1. V<sub>2</sub>Co<sub>3</sub>Si (P6<sub>3</sub>/mmc, hexagonal): r²SCAN electrons per atom (filled shells, V 3d) 3.9, band centre from the Fermi level (filled shells, V 3d) -1.85 eV, electrons per atom (filled shells, Co 3d) 7.9, band centre from the Fermi level (filled shells, Co 3d) -2.39 eV, electrons per atom (filled shells, Si 3p) 3.2, band centre from the Fermi level (filled shells, Si 3p) -4.48 eV
2. Ti<sub>6</sub>Pd<sub>5</sub>Cu (Immm, orthorhombic): r²SCAN electrons per atom (filled shells, Ti 3d) 2.9, band centre from the Fermi level (filled shells, Ti 3d) -1.75 eV, electrons per atom (filled shells, Pd 4d) 9.2, band centre from the Fermi level (filled shells, Pd 4d) -3.86 eV, electrons per atom (filled shells, Cu 3d) 9.6, band centre from the Fermi level (filled shells, Cu 3d) -3.32 eV